Calculated properties

Compound; System; Theory; Remark; Result
hydroxylated α-Al2O3(0001), with 15.3 bridging OH per nm²; "C atom (in C4H10AlO4; bonded to 3 H and O) of the adsorbed product of the step O-AlMe(OiPr)* + O3 → O-Al(OiPr)(OOOMe)* (earlier: AlMe2(OiPr) monomer binds at O-H and loses Me as CH4), coverage 0.73 per nm²"; HSE06 ΔSCF on r2SCAN+rVV10 geometries; "not checked against measurements; the product may have lower forms"; ΔE_B(C 1s) relative to gaseous Me2AlOiPr (reference C bound to 3 H and Al) 1.39 eV
adsorbate-free Ti (0001) facet; "C atom (in CHO2; bonded to H and 2 O, and to 2 Ti of the surface) of reacted HCOOH (split into CHO2 (on Ti) and H (on Ti)), adsorbed at an areal density of 0.84/nm²"; RPBE ΔSCF on r2SCAN+rVV10 geometries; "not checked against measurements; other products may be lower"; C 1s CLS after adding the surface's pre-adsorption work function (ref. C bonded to H and 2 O in HCOOH gas) -4.29 eV
pristine NiSi(010) in the Pnma setting with b as the smallest lattice parameter; "C atom (bonded to 3 H and C; one of 4 alike) of intact adsorbed Zr(NEtMe)4, adsorbed at an areal density of 0.44/nm²"; PBEsol ΔSCF on r2SCAN+rVV10 geometries; "not checked against measurements; the thin slab distorts; the surface is metastable, as it has a lower form; partly dissociated, with a bond stretched by over 18%"; core-level C 1s binding-energy shift (relative to C bonded to 3 H and C in gaseous Zr(NEtMe)4, after adding the adsorbate-free surface's work function) -0.77 eV
structurally distorted (100)-oriented cubic TaN with a bare surface; C atom (bonded to 3 C and Ru) of intact adsorbed Ru(EtCp)2, adsorbed at an areal density of 0.65/nm²; PBEsol ΔSCF on r2SCAN+rVV10 geometries; "not checked against measurements; the thin slab distorts; the surface is metastable, as it has a lower form; a lower magnetic state wasn't used; partly dissociated, with a bond stretched by over 18%; the slab is probably too thin, so it may be 0.4 eV off; a bond of the surface opens"; core-level C 1s binding-energy shift (relative to C bonded to 3 C and Ru in gaseous Ru(EtCp)2, after adding the adsorbate-free surface's work function) -1.77 eV
hydroxylated anatase TiO2(001), with 4.7 terminal OH per nm²; "C atom (in C2H4O; bonded to H, O and C, and to O of the surface) of reacted MeCHO (turned into C2H5O2 (with OH from the slab, on Ti)), coverage 0.78 per nm²"; HSE06 ΔSCF on r2SCAN+rVV10 geometries; "not checked against measurements; the real surface's full reconstruction is left out; other products may be lower"; core-level C 1s binding-energy shift (relative to C bonded to H, O and C in gaseous MeCHO) -0.92 eV
hydroxylated (-111) face of monoclinic-phase ZrO2 bearing 4.5 bridging OH groups per square nanometer; "C atom (bonded to 2 H and 2 C; one of 2 alike) of intact adsorbed BuPO3H2, adsorbed at an areal density of 0.75/nm²"; HSE06 ΔSCF on r2SCAN+rVV10 geometries; "not checked against measurements; at best metastable, as a reacted form is lower"; core-level C 1s binding-energy shift (relative to C bonded to 2 H and 2 C in gaseous BuPO3H2, a mean over 2 such atoms) -0.61 eV
4H-SiC with SiO2 films on its polar faces; "C atom (bonded to 4 Si at 1.77 to 1.87 Å; 2.8 Å from the defect's centre; 1.6 Å into the 4H-SiC from the interface at the Si face (0001) of 4H-SiC) at interstitial H (charge +1; 1.1 Å into the amorphous SiO2 from the interface at the Si face (0001) of 4H-SiC) in a stack"; HSE06 ΔSCF; "atoms' shifts narrowly missed their lab check; one small model of the interface"; C 1s core-level shift relative to the mean binding energy inside defect-free 4H-SiC 0.25 eV
Cu2O(111) (clean surface); "C atom (in C5H8N2; bonded to H, C and N; one of 2 alike) of reacted 1,3-dimethylimidazol-2-ylidene (turned into C5H8N2O (with O from the slab, with no bond to the surface)), adsorbed at an areal density of 0.81/nm²"; r2SCAN ΔSCF on r2SCAN+rVV10 geometries; "not checked against measurements; another termination may be more stable; the surface is metastable, as it has a lower form; includes a rearrangement of the slab; other products may be lower; less sure, as electrons probably drifted into a level that the hole pulls down"; "core-level C 1s binding-energy shift (relative to C bonded to H, C and N in gaseous IMe) 0.47 eV; final-state (screening) part of the C 1s shift (relative to C bonded to H, C and N in gaseous IMe) -1.30 eV"
bare β-Ga2O3(010); "C atom (bonded to H and 2 C; one of 3 alike) of intact adsorbed pyridine, coverage 0.73 per nm²"; r2SCAN ΔSCF on r2SCAN+rVV10 geometries; "not checked against measurements; the surface is metastable, as it has a lower form"; "ΔBE(C 1s) relative to C bonded to H and 2 C in gas-phase pyridine, 3-atom average 0.72 eV; initial-state part of the C 1s shift (relative to C bonded to H and 2 C in gaseous pyridine, a mean over 3 such atoms) 1.95 eV; final-state (screening) part of the C 1s shift (relative to C bonded to H and 2 C in gaseous pyridine, a mean over 3 such atoms) -1.23 eV"
unpassivated germanium (100) in the p(2×2) tilted-dimer structure; C atom (bonded to O and 2 C, and to Ge of the surface) of intact adsorbed hexafluoroacetylacetone (enol), adsorbed at an areal density of 0.78/nm²; r2SCAN ΔSCF on r2SCAN+rVV10 geometries; not checked against measurements; "relative C 1s binding energy (zero at C bonded to O and 2 C in Hhfac vapour, 1.31, 1.36 and 1.52 Å from the neighbouring heavy atoms) -3.48 eV; initial-state part of the C 1s shift (relative to C bonded to O and 2 C in gaseous Hhfac, 1.31, 1.36 and 1.52 Å from its heavy neighbours) -1.19 eV; final-state (screening) part of the C 1s shift (relative to C bonded to O and 2 C in gaseous Hhfac, 1.31, 1.36 and 1.52 Å from its heavy neighbours) -2.29 eV"
TiN(100) (clean surface); "C atom (bonded to 2 H, N and C; C-N 1.48 Å, C-C 1.52 Å; one of 3 alike) of intact adsorbed Hf(NEtMe)4, adsorbed at an areal density of 0.56/nm²"; r2SCAN ΔSCF on r2SCAN+rVV10 geometries; "not checked against measurements; the hole is probably overscreened in this small cell"; "core-level C 1s binding-energy shift (relative to C bonded to 2 H, N and C in gaseous Hf(NEtMe)4, after adding the adsorbate-free surface's work function) -1.35 eV; final-state (screening) part of the C 1s shift (relative to C bonded to 2 H, N and C in gaseous Hf(NEtMe)4, after adding the adsorbate-free surface's work function) -1.99 eV"
α-cristobalite SiO2(101) slab with single (Q3) silanols at a coverage of 4.9 nm⁻²; "C atom (in a molecule with no bond to the surface; bonded to 3 H and N; one of 4 alike) of intact adsorbed SiH2(NMe2)2, adsorbed at an areal density of 0.61/nm²"; PBEsol ΔSCF on r2SCAN+rVV10 geometries; not checked against measurements; core-level C 1s binding-energy shift (relative to C bonded to 3 H and N in gaseous SiH2(NMe2)2) 0.36 eV